{"formula": "antimony tritelluride", "sg": "P-3c1, #165", "xc": "r²SCAN+D4", "magnetic moment [μ_B/atom]": 0.00}
{"formula": "Na7Cu2Ag2TlAs4", "sg": "P1", "xc": "DFT-HSE06", "calculated fundamental gap including spin–orbit effects [eV]": 0.83}
{"formula": "MnZn7In16Sn8Sb31I", "sg": "P1", "xc": "r²SCAN+rVV10", "remark": "the magnetic order is undecided", "highest magnetic moment on any atom [μ_B]": 4.30, "Js [T]": 0.00, "FM stabilisation energy against the most favourable competing order [meV per magnetic atom]": -1}
{"formula": "ZrNiB2(131)", "sg": "Cmcm, #63", "case": "ISPIN = 1", "xc": "DFT-r2SCAN", "specific surface energy [J/m^2]": 2.53}
{"formula": "Ru11TcO47Br", "sg": "P1", "xc": "DFT-HSE06", "calculated energy band gap [eV]": 2.88}
{"formula": "CdSe3I2", "sg": "P-1", "case": "(100) surface", "xc": "DFT-r2SCAN", "specific surface energy [J/m^2]": 0.04}
{"formula": "Ca4ThB10C10", "sg": "P4/m, #83", "xc": "DFT-r2SCAN", "shear modulus [GPa]": 105, "Young's modulus E [GPa]": 259}
{"formula": "ZrRuIr2", "sg": "P4/mmm, #123", "xc": "DFT-r2SCAN", "density ρ [g/cm³]": 15.55, "energy above the lowest-energy combination of other phases [meV per atom]": 50, "E_coh per atom [eV per atom]": 7.16, "electronic density of states at the Fermi level N(EF) [per eV per atom]": 1.02}
{"formula": "indium sulfide bromide", "sg": "R3m, #160", "xc": "HSE06+D3", "calculated minimum direct band gap [eV]": 3.26, "calculated fundamental gap including spin–orbit effects [eV]": 3.03, "density ρ [g/cm³]": 4.98, "energy above the lowest-energy combination of other phases [meV per atom]": 3}
{"formula": "skutterudite Sn3Ir2Te3", "xc": "r²SCAN+rVV10", "ΔEf [eV per atom]": -0.45}
{"formula": "Sr3Bi2Si3S12", "sg": "Ia-3d, #230", "xc": "r²SCAN+rVV10", "magnetic moment [μ_B/atom]": 0.00}
{"formula": "Dy4InGa3O12", "sg": "Ia-3, #206", "xc": "DFT-r2SCAN", "atomic volume [Å³/atom]": 12.7}